When rhombohedral krypton in No. 166 is calculated with r2SCAN+D3(BJ)-ATM+SOC, the total energy relative to the hexagonal close-packed (A3) phase is 0.00 meV/atom.